Relaxed structures from a DFT study of these cases:
- a Ge dangling bond (backed by three Ge) with added F near the interface of nitrided GeO2 on Ge(001)
- a Ge dangling bond (backed by three Ge) near the interface of nitrided GeO2 on Ge(001)

They can include metastable forms and reference structures, such as a clean host or a free molecule. Learned potentials proposed many of the starting structures, and made any amorphous part.

A periodic cell (FGe125H3N8O56, charge -2), relaxed in r2SCAN:
193
Lattice="11.3532 0 0 0 11.3532 0 0.4159 -0.037 28.0251" pbc="T T T"
O 0.064 6.702 0.029
O 5.504 0.115 0.184
O 5.695 5.433 0.16
Ge 11.141 10.455 0.704
Ge 4.461 4.312 0.836
Ge 6.943 6.561 0.769
Ge 4.54 10.067 0.751
Ge 1.576 7.183 0.89
Ge 1.287 1.095 0.954
Ge 9.531 3.534 1.057
Ge 7.72 1.831 1.189
Ge 5.9 8.477 2.07
Ge 8.908 11.253 2.119
Ge 8.635 5.535 2.214
Ge 2.934 5.623 2.215
Ge 0.138 2.776 2.272
Ge 5.822 2.834 2.309
Ge 0.289 8.664 2.308
Ge 3.003 11.29 2.274
Ge 10.092 7.111 3.527
Ge 7.347 9.928 3.522
Ge 4.41 7.112 3.568
Ge 10.098 1.341 3.735
Ge 4.423 1.371 3.671
Ge 1.554 4.221 3.653
Ge 7.217 4.258 3.766
Ge 1.665 9.943 3.828
Ge 0.138 5.683 5.022
Ge 8.683 8.502 5.014
Ge 5.881 11.279 5.022
Ge 2.982 2.801 5.076
Ge 8.684 2.807 5.111
Ge 5.809 5.729 5.089
Ge 3.07 8.471 5.132
Ge 0.19 0.006 5.169
Ge 7.268 1.36 6.488
Ge 4.406 4.248 6.482
Ge 10.094 4.265 6.494
Ge 1.592 7.043 6.487
Ge 7.262 7.127 6.495
Ge 4.474 9.918 6.521
Ge 10.111 9.889 6.502
Ge 1.591 1.422 6.567
Ge 5.838 2.805 7.879
Ge 0.157 2.856 7.949
Ge 2.998 5.639 7.939
Ge 8.68 5.689 7.898
Ge 0.185 8.472 7.906
Ge 3.025 11.325 7.926
Ge 8.695 11.323 7.926
Ge 5.864 8.514 7.965
Ge 4.431 1.397 9.33
Ge 7.251 4.255 9.287
Ge 10.11 7.082 9.336
Ge 1.61 9.88 9.338
Ge 10.091 1.415 9.372
Ge 1.586 4.238 9.383
Ge 4.422 7.072 9.373
Ge 7.29 9.929 9.372
Ge 0.185 11.296 10.736
Ge 5.851 -0.001 10.755
Ge 3.016 2.791 10.766
Ge 8.638 2.88 10.753
Ge 5.861 5.635 10.766
Ge 0.17 5.684 10.769
Ge 3.009 8.487 10.824
Ge 8.704 8.496 10.768
Ge 1.618 1.325 12.164
Ge 7.195 1.476 12.171
Ge 4.44 4.202 12.185
Ge 10.062 4.316 12.175
Ge 7.291 7.071 12.184
Ge 4.484 9.923 12.21
Ge 10.127 9.896 12.19
Ge 1.567 7.056 12.253
Ge 11.47 2.779 13.428
Ge 8.667 0.053 13.463
Ge 3.032 5.584 13.601
Ge 5.904 8.476 13.624
Ge 5.77 2.805 13.72
Ge 8.694 5.752 13.7
Ge 11.48 8.463 13.698
Ge 3.082 11.323 13.655
Ge 10.052 1.447 14.89
Ge 1.53 4.076 14.866
Ge 7.337 10.021 14.938
Ge 7.279 4.241 15.029
Ge 4.456 7.034 15.005
Ge 1.648 9.885 15.018
Ge 4.383 1.356 15.265
Ge 9.996 7.207 15.302
Ge 11.565 0.077 16.196
Ge 0.359 5.703 16.224
Ge 8.725 2.855 16.372
Ge 5.995 5.781 16.434
Ge 2.781 8.139 16.379
Ge 2.519 2.516 16.536
Ge 9.034 9.258 16.539
Ge 5.967 11.269 16.544
O 1.72 6.754 16.579
O 7.148 7.068 16.923
H 9.66 3.699 17.23
N 10.445 10.302 17.205
N 1.217 1.312 17.252
O 4.923 10.222 17.543
O 11.528 4.77 17.743
Ge 7.241 1.585 17.816
N 2.956 3.592 18.019
O 5.373 5.249 18.01
O 5.702 2.467 18.081
O 3.198 8.22 18.091
N 8.05 9.393 18.137
Ge 7.287 7.785 18.537
Ge 4.683 3.764 18.643
Ge 1.519 4.405 18.833
O 11.24 7.851 18.832
Ge 4.519 9.071 18.809
Ge 11.102 9.593 18.793
O 1.375 10.235 18.792
Ge 1.525 0.634 18.917
O 5.724 7.9 19.272
O 3.151 0.978 19.434
N 8.207 1.125 19.357
O 8.373 6.791 19.432
Ge 8.421 10.611 19.529
O 1.897 5.913 19.609
O 8.583 4.004 19.831
O 0.773 3.465 20.077
O 10.022 10.13 20.075
Ge 0.535 6.875 20.155
O 0.418 0.842 20.25
O 4.06 9.739 20.343
O 4.783 3.78 20.388
Ge 8.895 5.585 20.557
O 7.182 10.133 20.642
Ge 8.45 2.445 20.68
Ge 3.854 0.044 20.756
O 10.599 5.874 20.814
O 5.37 0.882 20.912
Ge 11.618 2.278 21.227
O 1.27 7.898 21.334
Ge 5.366 2.539 21.499
O 9.915 2.353 21.654
O 7.09 2.711 21.795
O 8.031 5.67 22.073
O 2.918 0.124 22.211
Ge 7.293 9.979 22.386
O 8.221 8.483 22.491
O 1.263 2.349 22.655
O 4.212 2.614 22.823
O 5.741 7.269 22.916
Ge 7.47 7.019 23.043
Ge 1.566 7.5 23.022
H 5.909 9.974 22.988
O 8.293 11.293 23.005
Ge 2.78 1.598 23.179
O 1.632 5.722 23.202
O 3.147 8.134 23.456
O 11.565 8.352 23.708
Ge 4.527 7.313 24.179
O 4.152 5.641 24.536
Ge 2.452 5.253 24.721
O 7.756 6.831 24.727
Ge 8.649 11.317 24.742
O 2.816 1.151 24.846
O 9.464 9.788 24.993
O 9.447 1.479 25.136
O 0.667 10.779 25.087
O 2.451 3.601 25.242
H 7.239 4.079 25.238
Ge 11.139 9.255 25.198
N 8.207 4.18 25.522
O 7.04 11.232 25.49
O 10.395 5.973 25.67
O 1.778 6.54 25.71
O 5.08 8.039 25.677
O 3.376 10.054 25.727
Ge 8.665 5.887 25.869
O 5.071 1.899 26.039
Ge 2.028 11.106 26.166
Ge 3.365 2.445 26.328
Ge 8.925 2.715 26.305
Ge 11.574 7.093 26.351
Ge 6.351 0.933 26.732
Ge 4.047 8.882 26.848
N 2.283 1.246 27.234
O 10.239 3.358 27.297
O 8.34 6.797 27.345
N 7.727 1.904 27.4
O 1.484 9.934 27.509
F 10.252 10.167 27.519
O 3.775 3.668 27.626
O 3.258 7.573 27.76

A periodic cell (FGe125H3N8O56), relaxed in HSE06:
193
Lattice="11.3532 0 0 0 11.3532 0 0.4159 -0.037 28.0251" pbc="T T T"
O 5.539 0.039 0.17
O 5.658 5.461 0.212
O 0.15 6.208 0.204
Ge 6.956 6.542 0.788
Ge 4.548 10.041 0.772
Ge 1.252 0.969 0.864
Ge 9.568 3.553 1.05
Ge 4.482 4.38 1
Ge 1.528 7.047 1.013
Ge 10.688 10.649 1.049
Ge 7.714 1.922 1.189
Ge 5.9 8.441 2.068
Ge 0.18 2.732 2.22
Ge 8.634 5.514 2.238
Ge 0.179 8.64 2.235
Ge 2.987 11.262 2.243
Ge 8.773 0.068 2.354
Ge 5.825 2.842 2.376
Ge 2.962 5.653 2.386
Ge 10.069 7.086 3.546
Ge 7.311 9.852 3.568
Ge 4.393 1.352 3.665
Ge 1.546 4.171 3.682
Ge 4.442 7.148 3.652
Ge 10.156 1.437 3.823
Ge 7.223 4.265 3.809
Ge 1.606 9.917 3.763
Ge 0.129 5.659 5.025
Ge 5.867 11.275 5.02
Ge 2.981 2.775 5.102
Ge 5.818 5.73 5.135
Ge 3.033 8.497 5.131
Ge 8.688 8.469 5.052
Ge 8.681 2.844 5.171
Ge 0.2 11.341 5.179
Ge 7.259 1.354 6.49
Ge 4.399 4.24 6.492
Ge 10.1 4.283 6.536
Ge 1.584 7.034 6.479
Ge 7.262 7.118 6.535
Ge 4.456 9.921 6.521
Ge 10.105 9.888 6.509
Ge 1.593 1.402 6.584
Ge 5.834 2.803 7.88
Ge 2.991 5.639 7.936
Ge 8.683 5.695 7.932
Ge 0.182 8.465 7.9
Ge 3.031 11.323 7.941
Ge 8.687 11.32 7.925
Ge 0.157 2.845 7.955
Ge 5.845 8.512 7.966
Ge 4.431 1.402 9.332
Ge 7.245 4.25 9.289
Ge 10.115 7.091 9.346
Ge 1.611 9.871 9.331
Ge 10.083 1.412 9.37
Ge 1.583 4.237 9.377
Ge 4.412 7.069 9.372
Ge 7.277 9.928 9.363
Ge 5.849 0.002 10.743
Ge 8.635 2.88 10.748
Ge 0.184 11.292 10.721
Ge 3.013 2.796 10.757
Ge 5.853 5.634 10.758
Ge 0.174 5.683 10.763
Ge 3.005 8.485 10.82
Ge 8.696 8.501 10.755
Ge 1.613 1.329 12.143
Ge 7.189 1.477 12.155
Ge 4.434 4.202 12.173
Ge 10.059 4.321 12.161
Ge 1.569 7.053 12.244
Ge 7.285 7.074 12.165
Ge 4.481 9.929 12.193
Ge 10.126 9.893 12.169
Ge 8.671 0.057 13.428
Ge 11.467 2.782 13.405
Ge 3.033 5.586 13.589
Ge 5.904 8.486 13.599
Ge 3.079 11.334 13.627
Ge 5.763 2.802 13.697
Ge 8.69 5.755 13.675
Ge 11.47 8.454 13.672
Ge 1.516 4.091 14.844
Ge 10.046 1.447 14.858
Ge 7.346 10.03 14.9
Ge 7.277 4.24 14.99
Ge 4.467 7.04 14.976
Ge 1.643 9.884 14.967
Ge 4.369 1.373 15.241
Ge 9.983 7.205 15.279
Ge 11.562 0.072 16.145
Ge 0.337 5.696 16.218
Ge 8.724 2.861 16.336
Ge 2.763 8.134 16.316
Ge 6.018 5.79 16.394
Ge 2.504 2.544 16.505
O 1.677 6.779 16.52
Ge 9.043 9.263 16.499
Ge 5.967 11.277 16.487
O 7.217 7.022 16.899
N 1.223 1.308 17.176
H 9.656 3.705 17.2
N 10.46 10.289 17.159
O 4.968 10.175 17.457
O 11.535 4.768 17.744
Ge 7.225 1.597 17.766
O 5.347 5.25 17.937
O 5.694 2.484 18.019
N 2.936 3.608 18.005
O 3.181 8.235 18.018
N 8.078 9.387 18.104
Ge 7.316 7.779 18.492
Ge 4.676 3.775 18.582
Ge 4.538 9.03 18.707
Ge 1.545 0.636 18.825
Ge 1.529 4.455 18.836
Ge 11.09 9.62 18.766
O 1.363 10.246 18.776
O 11.198 7.886 18.89
O 5.732 7.864 19.168
O 3.196 0.941 19.268
N 8.177 1.135 19.311
O 8.357 6.826 19.468
Ge 8.418 10.63 19.473
O 1.856 5.989 19.59
O 8.549 4.024 19.822
O 10.027 10.216 20.028
O 0.441 0.948 20.127
O 0.898 3.591 20.201
Ge 0.476 6.883 20.184
O 4.126 9.717 20.24
O 4.807 3.783 20.326
Ge 3.902 0.023 20.58
Ge 8.445 2.447 20.625
Ge 8.852 5.593 20.559
O 7.208 10.123 20.601
O 5.382 0.886 20.822
O 10.552 5.867 20.829
Ge 11.622 2.318 21.171
Ge 5.382 2.534 21.411
O 1.13 7.855 21.459
O 9.921 2.361 21.578
O 7.091 2.688 21.753
O 2.891 0.106 21.98
O 7.97 5.697 22.069
Ge 7.283 9.996 22.335
O 8.195 8.505 22.523
O 1.234 2.265 22.64
O 4.198 2.577 22.718
H 5.895 10.02 22.926
Ge 2.792 1.536 22.975
Ge 7.44 7.041 23.044
O 5.713 7.338 22.975
O 8.281 11.3 22.979
Ge 1.503 7.436 23.101
O 1.649 5.666 23.292
O 3.058 8.114 23.528
O 11.553 8.227 23.957
Ge 4.482 7.35 24.201
O 2.965 0.912 24.586
O 4.194 5.668 24.593
Ge 8.595 0.011 24.701
Ge 2.534 5.152 24.742
O 7.761 6.835 24.722
O 9.403 9.849 25.049
O 9.392 1.516 25.102
O 0.517 10.923 25.087
H 7.208 4.063 25.183
Ge 11.071 9.366 25.198
O 2.635 3.489 25.259
O 6.985 11.3 25.443
N 8.133 4.177 25.572
O 10.359 5.871 25.699
O 4.907 8.214 25.667
Ge 2.038 0.029 25.777
Ge 8.617 5.874 25.871
O 1.808 6.263 25.864
O 5.032 1.887 26.168
O 2.647 9.811 26.187
Ge 8.906 2.722 26.298
Ge 3.439 2.55 26.551
Ge 11.626 6.658 26.568
O 11.353 8.39 26.635
Ge 6.371 0.917 26.766
Ge 3.899 8.862 26.954
N 2.236 1.251 27.123
O 10.216 3.366 27.288
N 7.75 1.871 27.412
O 8.318 6.772 27.351
F 10.378 10.649 27.47
O 3.727 3.673 27.863
O 3.129 7.571 27.859

A periodic cell (FGe125H3N8O56, charge -1, net moment 1 μB), relaxed in HSE06:
193
Lattice="11.3532 0 0 0 11.3532 0 0.4159 -0.037 28.0251" pbc="T T T"
O 0.025 6.751 0.017
O 5.548 0.108 0.192
O 5.667 5.452 0.183
Ge 11.257 10.532 0.647
Ge 4.578 10.07 0.748
Ge 6.944 6.548 0.762
Ge 1.362 1.136 0.919
Ge 4.439 4.34 0.853
Ge 1.509 7.231 0.889
Ge 9.546 3.541 1.077
Ge 7.692 1.895 1.185
Ge 5.883 8.448 2.068
Ge 8.623 5.531 2.224
Ge 2.895 5.663 2.217
Ge 0.154 2.762 2.269
Ge 5.793 2.87 2.344
Ge 0.202 8.717 2.314
Ge 3.03 11.293 2.262
Ge 8.692 -0.001 2.356
Ge 10.053 7.115 3.538
Ge 4.394 7.109 3.58
Ge 7.244 9.848 3.619
Ge 4.413 1.377 3.686
Ge 1.543 4.23 3.655
Ge 10.142 1.363 3.782
Ge 7.214 4.266 3.789
Ge 1.65 9.96 3.808
Ge 0.124 5.69 5.023
Ge 2.969 2.809 5.085
Ge 8.675 2.821 5.135
Ge 5.791 5.729 5.106
Ge 3.047 8.476 5.123
Ge 8.668 8.482 5.065
Ge 5.836 11.288 5.072
Ge 0.202 -0.004 5.201
Ge 7.263 1.358 6.502
Ge 4.393 4.247 6.494
Ge 10.087 4.28 6.511
Ge 1.58 7.047 6.487
Ge 7.236 7.115 6.527
Ge 4.432 9.91 6.546
Ge 10.101 9.89 6.52
Ge 1.585 1.434 6.586
Ge 5.828 2.806 7.886
Ge 2.984 5.643 7.944
Ge 8.664 5.687 7.92
Ge 0.175 8.468 7.914
Ge 3.003 11.328 7.949
Ge 8.686 11.323 7.941
Ge 0.144 2.862 7.961
Ge 5.84 8.513 7.982
Ge 4.424 1.397 9.336
Ge 7.239 4.249 9.299
Ge 10.101 7.083 9.345
Ge 10.08 1.418 9.383
Ge 1.576 4.242 9.389
Ge 4.405 7.069 9.385
Ge 1.593 9.878 9.35
Ge 7.276 9.928 9.378
Ge 0.17 11.295 10.744
Ge 5.843 0 10.759
Ge 3.007 2.792 10.766
Ge 8.627 2.878 10.764
Ge 5.848 5.633 10.771
Ge 0.16 5.684 10.775
Ge 2.995 8.486 10.832
Ge 8.693 8.496 10.77
Ge 1.61 1.325 12.16
Ge 7.184 1.474 12.178
Ge 4.431 4.198 12.185
Ge 10.051 4.318 12.179
Ge 7.282 7.069 12.182
Ge 4.476 9.922 12.208
Ge 10.116 9.893 12.194
Ge 1.557 7.054 12.258
Ge 11.462 2.777 13.421
Ge 8.659 0.05 13.463
Ge 3.026 5.581 13.597
Ge 5.898 8.478 13.618
Ge 3.076 11.326 13.645
Ge 5.759 2.802 13.72
Ge 8.683 5.751 13.699
Ge 11.466 8.457 13.697
Ge 10.048 1.444 14.884
Ge 1.524 4.075 14.857
Ge 7.329 10.018 14.935
Ge 7.271 4.237 15.024
Ge 4.458 7.029 14.991
Ge 1.643 9.882 14.997
Ge 4.373 1.355 15.259
Ge 9.98 7.204 15.301
Ge 11.563 0.068 16.18
Ge 0.348 5.696 16.213
Ge 2.774 8.134 16.348
Ge 8.72 2.852 16.363
Ge 5.996 5.783 16.427
Ge 2.51 2.512 16.523
O 1.689 6.775 16.527
Ge 9.026 9.258 16.535
Ge 5.959 11.267 16.533
O 7.154 7.055 16.925
N 1.23 1.292 17.221
H 9.652 3.699 17.223
N 10.449 10.284 17.177
O 4.944 10.206 17.532
O 11.533 4.745 17.718
Ge 7.232 1.582 17.801
O 5.704 2.481 18.038
N 2.941 3.565 18.018
O 5.329 5.241 17.971
O 3.2 8.22 18.05
N 8.062 9.388 18.145
Ge 7.293 7.782 18.53
Ge 4.672 3.755 18.619
Ge 1.509 4.391 18.821
O 11.223 7.861 18.836
Ge 4.516 9.054 18.781
Ge 11.1 9.597 18.767
O 1.369 10.231 18.762
Ge 1.541 0.62 18.881
O 5.73 7.904 19.246
N 8.188 1.122 19.341
O 3.161 0.946 19.404
O 8.352 6.784 19.441
Ge 8.43 10.617 19.524
O 1.878 5.916 19.555
O 8.592 4.007 19.837
O 10.042 10.166 20.042
O 0.781 3.513 20.116
Ge 0.532 6.872 20.131
O 0.436 0.874 20.195
O 4.068 9.726 20.31
O 4.8 3.758 20.359
Ge 8.895 5.587 20.555
Ge 3.867 0.024 20.723
Ge 8.452 2.441 20.657
O 7.258 10.142 20.701
O 10.591 5.9 20.809
O 5.369 0.873 20.885
Ge 11.62 2.276 21.203
O 1.308 7.862 21.31
Ge 5.372 2.523 21.471
O 9.918 2.325 21.616
O 7.092 2.684 21.771
O 8.023 5.674 22.063
O 2.932 0.108 22.174
Ge 7.386 9.977 22.436
O 1.264 2.312 22.632
O 8.27 8.463 22.563
O 4.21 2.588 22.785
O 5.751 7.316 22.917
Ge 7.469 7.007 23.043
Ge 1.587 7.465 22.986
H 6.007 10.015 23.047
Ge 2.784 1.575 23.131
O 8.434 11.23 23.089
O 1.668 5.7 23.211
O 3.133 8.115 23.497
O 11.563 8.268 23.682
Ge 4.54 7.316 24.174
O 4.186 5.643 24.519
Ge 2.499 5.228 24.71
O 7.704 6.761 24.725
O 2.836 1.137 24.804
Ge 8.735 11.286 24.821
O 0.766 10.734 24.881
Ge 11.243 9.227 25.149
O 9.511 1.457 25.207
O 2.536 3.581 25.232
H 7.305 4.042 25.16
O 9.569 9.798 25.213
N 8.236 4.158 25.534
O 7.11 11.224 25.53
O 10.383 5.988 25.654
O 5.061 8.026 25.69
O 1.798 6.422 25.773
O 3.399 10.088 25.765
Ge 8.662 5.873 25.859
O 5.093 1.858 26.037
Ge 2.036 11.166 26.026
Ge 3.411 2.437 26.323
Ge 8.959 2.711 26.322
Ge 11.6 7.065 26.314
Ge 6.387 0.923 26.739
Ge 4.068 8.905 26.847
N 2.291 1.246 27.183
O 10.244 3.376 27.331
O 8.328 6.768 27.341
O 1.273 9.964 27.291
N 7.739 1.919 27.411
O 3.806 3.608 27.662
O 3.172 7.705 27.79
F 10.101 10.718 27.882

A periodic cell (FGe125H3N8O56, charge -1, net moment 1 μB), relaxed in HSE06:
193
Lattice="11.3532 0 0 0 11.3532 0 0.4159 -0.037 28.0251" pbc="T T T"
O 0.001 6.47 0.102
O 5.48 0.138 0.174
O 5.678 5.474 0.233
Ge 10.624 10.936 0.558
Ge 4.558 10.075 0.74
Ge 1.312 1.008 0.842
Ge 6.99 6.556 0.774
Ge 9.561 3.572 1.04
Ge 4.476 4.409 0.991
Ge 1.39 7.155 0.956
Ge 7.714 1.919 1.173
Ge 5.903 8.451 2.037
Ge 0.196 2.744 2.186
Ge 2.981 11.24 2.242
Ge 8.807 11.328 2.247
Ge 8.645 5.517 2.254
Ge 2.889 5.702 2.316
Ge 5.813 2.843 2.383
Ge 0.116 8.654 2.382
Ge 7.333 9.825 3.545
Ge 10.077 7.038 3.618
Ge 4.422 7.144 3.604
Ge 4.391 1.336 3.66
Ge 10.168 1.379 3.738
Ge 1.55 4.18 3.661
Ge 7.222 4.259 3.805
Ge 1.619 9.917 3.804
Ge 5.886 11.263 5.004
Ge 2.98 2.772 5.089
Ge 8.696 2.8 5.119
Ge 0.14 5.611 5.067
Ge 5.801 5.727 5.115
Ge 8.68 8.445 5.07
Ge 3.061 8.481 5.141
Ge 0.201 -0.005 5.18
Ge 7.271 1.345 6.476
Ge 4.394 4.237 6.484
Ge 10.094 4.228 6.537
Ge 1.592 7.025 6.481
Ge 7.241 7.106 6.539
Ge 4.479 9.91 6.523
Ge 10.105 9.884 6.503
Ge 1.59 1.409 6.585
Ge 5.838 2.797 7.866
Ge 2.994 5.632 7.943
Ge 8.676 5.668 7.915
Ge 0.184 8.46 7.896
Ge 3.035 11.317 7.928
Ge 8.688 11.313 7.926
Ge 0.157 2.827 7.978
Ge 5.849 8.503 7.986
Ge 4.433 1.397 9.323
Ge 7.242 4.239 9.291
Ge 10.111 7.075 9.33
Ge 1.614 9.866 9.327
Ge 10.081 1.396 9.383
Ge 1.583 4.232 9.385
Ge 4.41 7.061 9.383
Ge 7.284 9.923 9.372
Ge 5.848 -0.001 10.745
Ge 0.186 11.28 10.728
Ge 3.017 2.788 10.757
Ge 8.631 2.871 10.755
Ge 5.854 5.625 10.764
Ge 0.168 5.68 10.765
Ge 3.001 8.482 10.826
Ge 8.704 8.488 10.755
Ge 1.614 1.323 12.146
Ge 7.184 1.472 12.166
Ge 4.435 4.195 12.179
Ge 10.055 4.316 12.165
Ge 1.561 7.052 12.249
Ge 7.288 7.069 12.167
Ge 4.479 9.928 12.196
Ge 10.13 9.882 12.175
Ge 8.668 0.046 13.433
Ge 11.466 2.776 13.409
Ge 3.078 -0.019 13.635
Ge 3.028 5.582 13.588
Ge 5.905 8.485 13.599
Ge 5.761 2.8 13.714
Ge 8.689 5.752 13.682
Ge 11.471 8.455 13.687
Ge 1.508 4.093 14.847
Ge 10.042 1.44 14.861
Ge 7.337 10.031 14.912
Ge 7.278 4.241 15.004
Ge 4.462 7.04 14.968
Ge 1.645 9.889 14.981
Ge 4.354 1.376 15.257
Ge 9.971 7.215 15.284
Ge 11.554 0.068 16.159
Ge 0.335 5.717 16.206
Ge 8.72 2.849 16.344
Ge 2.775 8.14 16.323
Ge 6.009 5.798 16.394
Ge 2.485 2.55 16.523
O 1.682 6.79 16.509
Ge 9.025 9.266 16.522
Ge 5.95 11.274 16.497
O 7.18 7.056 16.899
N 1.2 1.316 17.192
H 9.658 3.685 17.209
N 10.457 10.274 17.165
O 4.967 10.142 17.451
O 11.531 4.798 17.727
Ge 7.215 1.59 17.773
O 5.326 5.269 17.935
O 5.694 2.511 17.99
N 2.923 3.622 18.015
O 3.2 8.202 18.027
N 8.07 9.386 18.136
Ge 7.309 7.773 18.51
Ge 4.668 3.786 18.582
Ge 4.537 9.023 18.727
O 1.368 10.235 18.74
Ge 1.543 0.625 18.832
Ge 1.504 4.47 18.838
Ge 11.096 9.601 18.773
O 11.202 7.871 18.913
O 3.203 0.928 19.238
O 5.741 7.876 19.217
N 8.175 1.129 19.309
O 8.359 6.777 19.428
Ge 8.422 10.627 19.507
O 1.831 5.969 19.655
O 8.552 4.007 19.821
O 10.042 10.22 20.028
O 0.771 3.534 20.091
O 0.486 0.888 20.181
Ge 0.46 6.892 20.247
O 4.117 9.731 20.245
O 4.825 3.794 20.321
Ge 3.903 0.04 20.578
Ge 8.443 2.436 20.627
Ge 8.838 5.577 20.567
O 7.256 10.166 20.692
O 5.383 0.908 20.786
O 10.53 5.862 20.857
Ge 11.61 2.296 21.164
Ge 5.39 2.541 21.412
O 1.08 7.906 21.491
O 9.913 2.315 21.577
O 7.097 2.669 21.76
O 2.893 0.144 21.972
O 7.919 5.66 22.05
Ge 7.393 9.962 22.424
O 8.24 8.426 22.5
O 1.254 2.338 22.603
O 4.21 2.593 22.711
Ge 2.788 1.575 22.969
Ge 7.42 7.006 23.048
O 5.705 7.348 22.954
H 6.009 10.008 23.025
O 8.445 11.184 23.104
Ge 1.457 7.577 23.173
O 1.571 5.788 23.342
O 3.087 8.168 23.476
O 11.625 8.492 24.025
Ge 4.465 7.364 24.178
O 2.924 0.97 24.578
O 4.142 5.692 24.561
O 7.698 6.815 24.729
Ge 2.462 5.243 24.779
Ge 8.68 11.316 24.843
O 9.349 1.565 25.085
H 7.201 4.079 25.127
O 0.47 10.947 25.24
O 2.602 3.556 25.253
O 9.428 9.841 25.393
N 8.126 4.186 25.516
O 7.016 11.304 25.5
O 10.36 5.897 25.63
Ge 11.125 9.319 25.631
O 4.906 8.178 25.675
Ge 2.023 0.066 25.785
Ge 8.638 5.868 25.839
O 1.786 6.34 25.933
O 5.044 1.937 26.071
O 2.707 9.846 26.094
Ge 8.89 2.757 26.297
Ge 11.531 6.966 26.411
Ge 3.459 2.601 26.494
Ge 6.354 0.979 26.749
Ge 3.908 8.901 26.923
N 2.327 1.281 27.124
O 10.132 3.539 27.284
O 8.333 6.767 27.332
N 7.679 1.987 27.422
F 10.281 0.759 27.507
O 11.243 9.537 27.53
O 3.774 3.706 27.82
O 3.109 7.72 27.954
